Computed values

At the r2SCAN meta-GGA level, MnP-type molybdenum monoarsenide shows an a-axis resistivity at room temperature of 47 micro-ohm cm, a b-axis resistivity at room temperature of 50 micro-ohm cm and a ρ (I ∥ c) at room temperature of 86 micro-ohm cm.